Computed values

TiFeNiAl (F-43m), +3% biaxial strain in the (001) plane by WC -> average DOS within approximately ±0.2 eV of the Fermi level 0.750 states/eV per atom, average electron speed at the Fermi level 2.664 10⁵ m/s, degree of spin polarisation around EF 4.12 %, highest spin magnetic moment among all atomic sites 0.414 μ_B
Tl2FBr (R-3m) by DFT-PBEsol -> calculated energy gap 1.26 eV
W2MgBaO8 (I-4m2) by PET-OMAD-S (machine-learned potential) -> minimum optical phonon frequency ω_min at the Γ point (imaginary modes negative) -162.0 cm-1
SnZrS2Se2 (Imm2) by DFT-r2SCAN -> electron effective mass m* 0.26 m₀
SnCdAu2S3Te (Cm) by PBEsol+D3(BJ) -> average DOS within approximately ±0.2 eV of the Fermi level 0.084 states/eV per atom
Ga2Mn2Ge (P-3m1) by DFT-HSE06 -> average DOS within approximately ±0.2 eV of the Fermi level 0.299 states/eV per atom, degree of spin polarisation around EF -0.64 %, highest spin magnetic moment among all atomic sites 4.133 μ_B
TiSiC2 (R3m) by PET-OMat-S (machine-learned potential) -> isotropic shear modulus μ (Hill approximation) 67.42 GPa, E_VRH 178.9 GPa, second-order elastic constant C11 315.6 GPa, second-order elastic constant C12 99.74 GPa, second-order elastic constant C13 93.00 GPa, second-order elastic constant C33 348.1 GPa
Cu3Ag2Ni (P2/m) by EAM (force field) -> V/N 13.8 A^3/atom
In5PAs2Sb2 (C2/m) by DFT-HSE06 -> calculated energy gap 0.00 eV
ZrCuAg2 (I4/mmm) by DFT (LDA) -> average DOS within approximately ±0.2 eV of the Fermi level 0.648 states/eV per atom, average electron speed at the Fermi level 3.690 10⁵ m/s
Cu2SrSiSe4 (I-42m), at the lattice parameters of CaCu2SiSe4 by HISS -> calculated minimum direct band gap 3.161 eV
Sc2CF2 (R-3m), +2.25% equibiaxial strain in (0001), other strain components zero by rVV10 -> minimum optical phonon frequency ω_min at the Γ point (imaginary modes negative) 158.1 cm-1
In6PAs4Sb (P3m1) by PET-OMAD-S (machine-learned potential) -> isotropic shear modulus μ (Hill approximation) 18.93 GPa, E_VRH 50.53 GPa, second-order elastic constant C11 81.04 GPa, second-order elastic constant C12 38.33 GPa, second-order elastic constant C13 30.48 GPa, second-order elastic constant C33 97.39 GPa
CsI2 (C2/m), +6.75% shear strain between [010] and [100] by DFT-r2SCAN (remark: without LO-TO splitting) -> top zone-centre optical mode 155 cm-1
LaYAgMg (P4mm) by PET-MAD-S 1.6 (machine-learned potential) (remark: doubtful: it relaxed to a cell whose proportions differ from the given one's by over 8%) -> minimum optical phonon frequency ω_min at the Γ point (imaginary modes negative) 70.66 cm-1
Mg2PtSrSi (I4mm) by DFT-PBEsol -> average DOS within approximately ±0.2 eV of the Fermi level 0.429 states/eV per atom, isotropic shear modulus μ (Hill approximation) 28.90 GPa, E_VRH 75.32 GPa, second-order elastic constant C11 102.6 GPa, second-order elastic constant C12 28.84 GPa, second-order elastic constant C13 52.22 GPa
ScYS2 (Cm) by DFT-r2SCAN -> V/N 19.6 A^3/atom
AlIrHfMg (F-43m) by vdW-DF3-opt1 -> minimum optical phonon frequency ω_min at the Γ point (imaginary modes negative) 135.9 cm-1
CuAu-I ordered In0.5Ga0.5As, +3% axial strain along [001] at fixed cross-section by DFT-r2SCAN (remark: doubtful: the differences between the cells may be largely numerical noise or rounding; without LO-TO splitting) -> top zone-centre optical mode 231 cm-1
ordered Si0.25Ge0.75O2 (P-4), +2.4% biaxial strain parallel to (001) by DFT-HSE06 -> strain perpendicular to the (001) plane -1.723 %
ordered Zr0.5Ti0.5C (Pmmn) by rev-vdW-DF2 -> ΔHf -0.92 eV per atom
Ag3Pt5 (R-3m) by PET-MAD-S 1.6 (machine-learned potential) -> V/N 15.9 A^3/atom
PdHf2Te3Se3 (R3) by rVV10 -> incompressibility 31 GPa
Ba2C3 (Pnnm) by DD-RSH-CAM+SOC -> calculated energy gap 1.53 eV